Calculated properties

LAK on r²SCAN geometries gives an O atom (bonded to 2 Ga and 2 Zn; 3.01 Å from the defect) at an O vacancy holding one H (charge -1; as H on metal; the missing O was bonded to 1 In and 2 Zn; nearest metals Zn at 1.8 Å, In at 2.1 Å, Zn at 2.8 Å, Zn at 2.8 Å and Zn at 3.0 Å) in a-In–Ga–Zn–O with cation ratio In:Ga:Zn = 1:3:6 (remark: such values missed their lab check; a learned potential made the glass; it may ionize in a larger cell; metals trap two of the electrons, and in HSE06 such forms are almost never as stable as charge +1) a C_Q(¹⁷O) of 1.85 MHz.
HSE06 on r²SCAN geometries predicts that an O atom (bonded to 1 In and 2 Ga at 1.88 to 2.17 Å) in a-In–Ga–Zn–O with cation ratio In:Ga:Zn = 2:3:1 (pristine, quenched model 2) (remark: such values missed their lab check; a learned potential made the glass) has a C_Q(¹⁷O) of 5.06 MHz.